Within r2SCAN+rVV10 with HSE06 band edges, I-42d CdSnP2(100) on Pnnm FeAs2(101) is found to have a valence offset (film less substrate) of -0.04 eV and a conduction offset (film less substrate) of -0.17 eV. Within r2SCAN+rVV10, 1L-Mo0.5W0.5S2/1L-PtSeS is found to have a binding energy of 16.00 meV/Å², a spacing of 3.363 Å and an interface dipole of -0.034 eV.